C (space group Fd-3m), F on C's site, charge +1 by DFT (r2SCAN) → nearest-neighbor F–C distance 1.46 Å, bond-stretching force constant k between F and its nearest C neighbor 3.9 eV/Å², F–C distance (2nd to 4th nearest C atoms) 1.95 Å, F–C stretching force constant for the 2nd to 4th nearest C atoms 2.4 eV/Å²